Task: estimate the transition-state theory on HSE06-D3(BJ)//r2SCAN+rVV10 with a ωB97M-V cluster correction result for the reaction O-GaEt2* + H2O2 → O-GaEt(OOH)* + C2H6 (co-reactant's ligand exchange; following O-H* + GaEt3 → O-GaEt2* + C2H6; the grafted Ga is bonded to one O and one OH of the surface) on α-cristobalite SiO$_2$(101) at a hydroxyl coverage of 4.9 nm⁻² (one OH per silanol Si) (computational cell spanning 1.63 nm^2) (remark: r2SCAN+rVV10 missed its lab check on barriers).
Answer: log10(k/s⁻¹) from the adsorbed state at 100 °C -3.0, log10(k/s⁻¹) from the adsorbed state at 200 °C 0.2, log10(k/s⁻¹) from the adsorbed state at 300 °C 2.4 and log10(k/s⁻¹) from the adsorbed state at 400 °C 3.8

Q: What does transition-state theory on r2SCAN+rVV10 give for the reaction O-H* + Co(iPr-amd)2 → O-Co(iPr-amd)* + HiPr-amd (first ligand exchange; iPr-amd = N,N'-diisopropylacetamidinato) on hydroxylated α-Al$_2$O$_3$(0001) with 15.3 bridging OH/nm² (1.37 nm² simulation cell) (remark: this method missed its lab check on barriers; crowded by its periodic images; the products lie above the transition state)?
A: The log10(k/s⁻¹) from the adsorbed state at 100 °C is 8.3, the log10(k/s⁻¹) from the adsorbed state at 200 °C is 9.2, the log10(k/s⁻¹) from the adsorbed state at 300 °C is 9.9 and the log10(k/s⁻¹) from the adsorbed state at 400 °C is 10.3.

Q: What does transition-state theory on rev-vdW-DF2//r2SCAN+rVV10 give for the reaction O-H* + Zn(iPr)2 → O-Zn(iPr)* + C3H8 (first ligand exchange) on hydroxylated wurtzite ZnO(0001) with 5.6×10¹⁴ cm⁻² bridging OH groups (1.08 nm² simulation cell) (remark: r2SCAN+rVV10 missed its lab check on barriers; a barrierless path may exist; a lower path may exist; the polar slab has an unscreened field)?
A: The log10(k/s⁻¹) from the adsorbed state at 100 °C is 8.4, the log10(k/s⁻¹) from the adsorbed state at 200 °C is 9.4, the log10(k/s⁻¹) from the adsorbed state at 300 °C is 10.0 and the log10(k/s⁻¹) from the adsorbed state at 400 °C is 10.4.

Task: estimate the transition-state theory on rev-vdW-DF2//r2SCAN+rVV10 result for the reaction O-WCl4* + H2O → O-WCl3(OH)* + HCl (co-reactant's ligand exchange; following O-H* + WCl5 → O-WCl4* + HCl; the grafted W is bonded to one O and one OH of the surface) on amorphous InGaZnO$_4$ surface with an OH density of 6.9 nm⁻² (1.16 nm² simulation cell) (remark: r2SCAN+rVV10 missed its lab check on barriers; a higher saddle may lie on the way; a lower path may exist; one patch of a glass that a learned potential made; the barrier may be largely the molecule's release from another site; the reference surface relaxed to a lower form; the starting fragment isn't quite the equation's).
Answer: log10(k/s⁻¹) from the adsorbed state at 400 °C 3.8

Q: What does transition-state theory on RPBE//r2SCAN+rVV10 give for the etch step (*NH)2(*O)Si(OH) + HF(g) + H2O(g) → (*NH)2(*O)SiF + H2O(g) + H2O(g) (HF replacing OH, with H2O as the proton's relay) on amorphous Si$_2$N$_2$O with surface concentrations [NH$_2$] = 1.7 nm⁻², [OH] = 3.4 nm⁻² and [NH] = 3.4 nm⁻² (reacting Si: initial d(Si-O) = 1.62, 1.66 Å, d(Si-N) = 1.70, 1.73 Å, 1.62 Å bond broken, 1.18 nm² supercell) (remark: r2SCAN+rVV10 missed its lab check on barriers; a higher saddle may lie on the way; its edge-sharing tetrahedra may be unusually reactive; one patch of a glass that a learned potential made; one site of one small amorphous model; the saddle may be that of another motion; the surface is metastable, as it has a lower form)?
A: The log10(k/s⁻¹) for barrier crossing from the adsorbed state at 25 °C is -12.9, the log10(k/s⁻¹) for barrier crossing from the adsorbed state at 250 °C is -2.5 and the log10(k/s⁻¹) for barrier crossing from the adsorbed state at 600 °C is 3.0.

Task: estimate the transition-state theory on HSE06-D3(BJ)//r2SCAN+rVV10 with a ωB97M-V cluster correction result for the reaction N-H* + Sn(NMe2)4 → N-Sn(NMe2)3* + HNMe2 (first ligand exchange) on Si(100)-(2×1), with one NH2 and one H on each dimer, and every NH2 on the same side of the row (1.18 nm² cell) (remark: r2SCAN+rVV10 missed its lab check on barriers).
Answer: log10(k/s⁻¹) from the adsorbed state at 100 °C 4.5, log10(k/s⁻¹) from the adsorbed state at 200 °C 6.1, log10(k/s⁻¹) from the adsorbed state at 300 °C 7.2 and log10(k/s⁻¹) from the adsorbed state at 400 °C 8.0

Q: What does transition-state theory on HSE06-D3(BJ)//r2SCAN+rVV10 give for the reaction C2H5* + H* → C2H6(g) (recombinative desorption) at two bonded surface atoms (Ga-C2H5 and As-H) on otherwise clean GaAs(110) (1.35 nm² cell) (remark: r2SCAN+rVV10 missed its lab check on barriers; a higher saddle may lie on the way)?
A: The base-10 logarithm of the barrier-crossing rate constant in s⁻¹ at 400 °C is 1.7, the base-10 logarithm of the barrier-crossing rate constant in s⁻¹ at 550 °C is 3.8 and the base-10 logarithm of the barrier-crossing rate constant in s⁻¹ at 700 °C is 5.2.

Task: estimate the transition-state theory on HSE06-D3(BJ)//r2SCAN+rVV10 with a ωB97M-V cluster correction result for the reaction N-H* + N-Sn(NMe2)3* → (N)2Sn(NMe2)2* + HNMe2 (later ligand exchange; following N-H* + Sn(NMe2)4 → N-Sn(NMe2)3* + HNMe2; the grafted Sn is bonded to one NH of the surface) on β-Si3N4(0001) with 6.0 NH2 and 6.0 NH per nm² (1.50 nm² cell) (remark: r2SCAN+rVV10 missed its lab check on barriers; may be largely strain).
Answer: common logarithm of the barrier-crossing rate coefficient in s⁻¹ at 100 °C -5.6, common logarithm of the barrier-crossing rate coefficient in s⁻¹ at 200 °C -1.8, common logarithm of the barrier-crossing rate coefficient in s⁻¹ at 300 °C 0.7 and common logarithm of the barrier-crossing rate coefficient in s⁻¹ at 400 °C 2.5